Task: estimate the DFT-PBEsol result for monoclinic Hf2O8SiTi [No. 3] (remark: doubtful: the cell and its end members may not have kept one structure).
Answer: ΔH_mix relative to HfTiO4 (P2/c) and HfSiO4 (P2/c) -5.750 meV atom⁻¹